{"formula": "ordered TaWMoAs2.5P0.5", "sg": "No. 8", "xc": "RPBE", "N(E) within ~0.4 eV of EF [states/eV per atom]": 0.449}
{"formula": "LiPd3", "sg": "No. 221", "case": "(111) surface, 9.0 Å film", "xc": "DFT-r2SCAN", "remark": "doubtful: it includes the strain energy of another functional's geometry", "surface energy γ [J m⁻²]": 1.30}
{"formula": "HgRu2Si", "sg": "No. 123", "xc": "DFT-PBEsol", "unit-cell edge length a [Å]": 2.917, "unit-cell parameter c [Å]": 6.780, "crystallographic density Dx [g/cm³]": 12.40, "average nearest-neighbor distance [Å]": 2.576, "smallest interatomic separation [Å]": 2.469}
{"formula": "Cu3Se2", "sg": "No. 8", "xc": "LAK", "N(E) within ~0.4 eV of EF [states/eV per atom]": 0.576}
{"formula": "rutile NiF2", "case": "gold on the nickel site (AuNi), 1 in 8", "xc": "BLYP", "remark": "not the ground state; doubtful: it includes the strain energy of another functional's geometry", "ΔE_sub [eV]": 3.70}
{"formula": "orthorhombic tridymite (SiO2)", "sg": "No. 20", "case": "(110) surface, 4.4 Å film", "xc": "PBEsol+D3(BJ)", "remark": "doubtful: it includes the strain energy of another functional's geometry", "surface energy γ [J m⁻²]": 0.64, "experiment": "SiO2 (phase not stated): mean surface energy 0.287 J/m²"}
{"formula": "ordered Sn0.375Si0.625", "sg": "No. 156", "case": "boron on the silicon site (BSi) (site 3 of 5), 1 in 20", "xc": "MACE-MPA-0 (machine-learned potential)", "ΔE_sub [eV]": 0.81}
{"formula": "HfTi3O8", "sg": "C222", "case": "V substituting for Ti (site 2 of 2), 1 in 9", "xc": "DFT (LDA)", "remark": "doubtful: the k-mesh, or the interpolation on it, may be too coarse", "net magnetic moment of the simulation cell (spin only) [Bohr magnetons]": 0.926, "largest single-site spin moment (m_max) [Bohr magnetons]": 0.779}